Calculated properties

* Sr7LaCu4V4O24 in P-43m: DFT (r2SCAN) largest atomic moment 0.90 μB, magnetisation 0.00 T, size of the spin polarisation at Fermi level 0.00 %, lead of parallel spins over the best other order -48.1 meV per magnetic atom